Calculated properties

Ca<sub>10</sub>O<sub>25</sub>V<sub>6</sub> (P-6); r2SCAN; largest linear electro-optic coefficient: 2.25 pm/V; max. electro-optic FOM (n³r): 14.0 pm/V; largest n³r divided by the dielectric constant along the field: 1.22 pm/V